DFT results

Formula & Space group & System & Method & Remark & Surface energy per unit area [J/m^2] \\
\hline
Hf2Ta2Al3 & P6/mmm & (10-10) surface & r2SCAN meta-GGA & - & 2.2 \\
Pr2TiO5 & Pnma & (210) surface & r2SCAN meta-GGA & - & 0.8 \\
GaAlP2 & P-4m2 & (210) surface & r2SCAN meta-GGA & - & 1.2 \\
monoclinic Tl2PbZrSe4(2 0 -1) surface & C2/c, no. 15 & - & r2SCAN meta-GGA & - & 0.2 \\
monoclinic Rb2Cd2Si2O7(0 0 1) surface & C2/c, no. 15 & - & r2SCAN+rVV10 & perhaps lowered by a distortion & 0.6 \\
orthorhombic Zr4GaC2(1 3 1) surface & Cmcm, no. 63 & - & r2SCAN meta-GGA & - & 2.0 \\
orthorhombic Mn2Pd5Zn(0 1 0) surface & Pbam, no. 55 & - & r2SCAN meta-GGA & - & 1.8 \\
monoclinic Ba3Ti3O8(1 0 -1) surface & C2/m, no. 12 & - & r2SCAN meta-GGA & - & 0.9 \\
orthorhombic KAlSb4(1 0 1) surface & Pnma, no. 62 & - & r2SCAN+rVV10 & perhaps lowered by a distortion & 0.6 \\
cubic W3Fe3N(1 1 0) surface & Fd-3m, no. 227 & - & r2SCAN meta-GGA & - & 2.8 \\
trigonal Hf2TaMn3(01-12) surface & P-3m1, no. 164 & treated as non-magnetic & DFT (PBEsol) & - & 2.8 \\
FeC3O3S & P-1 & (110) surface, no spin & r2SCAN meta-GGA & - & 0.0 \\
hexagonal Sc7P3(21-31) surface & P63mc, no. 186 & - & r2SCAN+rVV10 & - & 1.5 \\
orthorhombic MgBe2Te3(1 1 0) surface & Cmc21, no. 36 & - & r2SCAN meta-GGA & - & 0.3 \\
Cu2Ag3 & P4/nmm & (001) surface & r2SCAN meta-GGA & - & 1.0 \\
monoclinic Zn5In2Te8(0 3 1) surface & C2, no. 5 & - & r2SCAN+rVV10 & - & 0.5 \\